4H-SiC, defect pair of vanadium on the Si site and an interstitial H atom, 4H polytype, charge 0, spin 1, on the quasi-cubic site of Si, about Cs symmetry, nucleus: Si with 4 C at 1.84 to 1.90 Å, 3.15 Å from the atom with the most spin, mean of 2 alike by DD-PBE0 on HSE06 geometries (remark: the isotropic part lacks core polarization) -> isotropic ²⁹Si hyperfine parameter A_iso -7.23 MHz, ²⁹Si anisotropic hyperfine parameter b (with A∥ = a + 2b) -0.57 MHz
diamond cubic Si, defect pair of substitutional Zn and an interstitial Cr atom, charge 0, spin 2, about Cs symmetry, nucleus: Si with 3 Si at 2.34 to 2.38 Å, 1 Zn at 2.43 Å and 1 Cr at 2.70 Å, 2.7 Å from the atom with the most spin by HSE (remark: the isotropic part lacks core polarization) -> isotropic ²⁹Si hyperfine parameter A_iso -1.72 MHz, ²⁹Si anisotropic hyperfine parameter b (with A∥ = a + 2b) -2.14 MHz